DFT results

Within PBEsol+DMFT, CuCoSnSe4 (Imma) is found to have a maximum dynamically screened moment of a d shell in the paramagnetic state of 0.134 μB and an instantaneous d-shell moment (maximum over sites) of 1.345 μB.

Within PBEsol+DMFT, V2MoSe6 (P-6m2) (+1% [11-20] uniaxial strain) is found to have a maximum dynamically screened moment of a d shell in the paramagnetic state of 0.608 μB, an instantaneous d-shell moment (maximum over sites) of 1.871 μB and a quasiparticle mass enhancement 1/Z of 1.641.

Within PBEsol+DMFT, Sr3Cu2Fe2O5S2 (I4/mmm) (biaxially strained by -2% in the (001) plane) is found to have a maximum dynamically screened moment of a d shell in the paramagnetic state of 4.604 μB and an instantaneous d-shell moment (maximum over sites) of 4.640 μB.

Within PBEsol+DMFT, Mo2GaC (R-3m) is found to have a maximum dynamically screened moment of a d shell in the paramagnetic state of 0.147 μB, an instantaneous d-shell moment (maximum over sites) of 1.754 μB and a quasiparticle mass enhancement 1/Z of 1.119.

Within PBEsol+DMFT, Ni3Pt4Cu (P4/mmm) (+3% [001] uniaxial strain) is found to have a maximum dynamically screened moment of a d shell in the paramagnetic state of 0.346 μB, an instantaneous d-shell moment (maximum over sites) of 1.060 μB and a quasiparticle mass enhancement 1/Z of 1.554.

VZr5C6 (C2/m) (at the lattice parameters of HfZr5C6) was studied in PBEsol+DMFT, where its maximum dynamically screened moment of a d shell in the paramagnetic state equals 0.210 μB, its instantaneous d-shell moment (maximum over sites) equals 1.752 μB and its quasiparticle mass enhancement 1/Z equals 1.104.

Within PBEsol+DMFT, Y2Fe17 (R-3m) is found to have a maximum dynamically screened moment of a d shell in the paramagnetic state of 1.321 μB, an instantaneous d-shell moment (maximum over sites) of 2.194 μB and a quasiparticle mass enhancement 1/Z of 2.680.

Within PBEsol+DMFT, Fe3Cu (Pmm2) is found to have a maximum dynamically screened moment of a d shell in the paramagnetic state of 1.644 μB, an instantaneous d-shell moment (maximum over sites) of 2.319 μB and a quasiparticle mass enhancement 1/Z of 3.857.